Computed values

compound  symmetry  case  method  remark  result
GaAl$_{3}$Sb$_{3}$As  #160  -  MACE-MPA-0 (machine-learned potential)  -  bulk elastic modulus 55 GPa
aluminium monosulfide  #194  -  HSE06+D3  -  lowest zone-centre optic mode frequency (negative when imaginary) 17.87 1/cm
HgHfF$_{6}$  #225  -  GGA-PBEsol  -  bulk elastic modulus 72 GPa
Ca3W2As6  I4/mmm  -  rev-vdW-DF2  -  average volume per atom 24.8 Å^3/atom
RuRhInSn  #216  -  HSE  -  lowest zone-centre optic mode frequency (negative when imaginary) 157.9 1/cm
In$_{3}$AlP$_{2}$As$_{2}$  #156  uniaxial strain ∥ [1$\bar{1}$00]: -4.5%  HSE  -  lowest zone-centre optic mode frequency (negative when imaginary) 38.27 1/cm
TiPt$_{2}$S$_{2}$Se$_{4}$  #156  P = 1 GPa  GFN1-xTB (tight binding)  doubtful: it relaxed to a cell whose proportions differ from the given one's by over 8%  N(E) within ~0.2 eV of E$_{F}$ 1.095 states/eV per atom
Au2BrI  P-421m  -  HSE06+D3(BJ)  doubtful: it relaxed to a cell whose proportions differ from the given one's by over 8%  theoretical minimum direct band gap 2.700 eV; directionally averaged hole effective mass (harmonic mean) 0.506 mₑ; VRH shear modulus G 6.61 GPa; aggregate Young's modulus Y (VRH) 17.82 GPa; single-crystal elastic constant C11 24.94 GPa; single-crystal elastic constant C12 14.54 GPa
ScHBrI  #186  -  rVV10  -  directionally averaged hole effective mass (harmonic mean) 0.835 mₑ; VRH shear modulus G 16.84 GPa; aggregate Young's modulus Y (VRH) 43.18 GPa; single-crystal elastic constant C11 96.47 GPa; single-crystal elastic constant C12 31.55 GPa
TiS3  Cmcm  -0.75% biaxial strain in the (010) plane  DFT-LDA  -  lowest zone-centre optic mode frequency (negative when imaginary) 48.19 1/cm
YPd$_{2}$In  #225  -  r²SCAN  -  lattice parameter along the a axis 6.751 Å; density 8.993 g/cc; mean distance to the closest neighbouring atom 2.923 Å
Sr$_{2}$Ru$_{4}$Ge$_{2}$AsP  #38  -  HSE  -  N(E) within ~0.4 eV of E$_{F}$ 0.330 states/eV per atom
Li4ZnN2  R-3m  -  GGA-PBEsol  -  single-crystal elastic constant C13 27.34 GPa; single-crystal elastic constant C33 229.5 GPa; single-crystal elastic constant C44 38.96 GPa; polycrystalline Poisson's ratio ν (Hill average) 0.224; longitudinal wave velocity of the polycrystalline aggregate 6.794 km/s; polycrystalline shear wave velocity 4.051 km/s
SrY$_{2}$Al$_{9}$  #166  -  SevenNet-l3i5 (machine-learned potential)  without LO-TO splitting  ω$_{max}$(Γ) 326 1/cm
Na$_{2}$HgSiS$_{4}$  #121  with the lattice vectors of Na$_{2}$HgSiSe$_{4}$  DFT-LDA  -  theoretical E$_{gap}$ 0.81 eV
CuInSiO$_{4}$  #74  -  GGA-PBEsol  -  lowest zone-centre optic mode frequency (negative when imaginary) -26.56 1/cm